Simulation summary

When a phosphorus-for-oxygen substitution in wurtzite ZnO is calculated with DFT-r2SCAN (remark: this charge state isn't settled), the nearest-neighbour distance dNN of P (neighbour: O), charge +5 is 1.59 Å, the phosphorus displacement from the lattice site in the +5 charge state is 1.64 Å, the nearest-neighbour distance dNN of P (neighbour: O), charge +4 is 1.57 Å, the phosphorus displacement from the lattice site in the +4 charge state is 2.01 Å, the nearest-neighbour distance dNN of P (neighbour: Zn), charge 0 is 2.21 Å and the phosphorus displacement from the lattice site in the 0 charge state is 0.05 Å.
We ran DFT-HSE06 on CrB-type HfAl (r2SCAN-relaxed structure, a < c < b) and found that its G/A (ballistic) across (001) is 0.427 ×10¹⁵ S/m², its G/A (ballistic) across (100) is 0.822 ×10¹⁵ S/m², its G/A (ballistic) across (010) is 0.392 ×10¹⁵ S/m², its G/A (ballistic) across (110) is 0.804 ×10¹⁵ S/m², its G/A (ballistic) across (101) is 0.737 ×10¹⁵ S/m² and its G/A (ballistic) across (011) is 0.422 ×10¹⁵ S/m².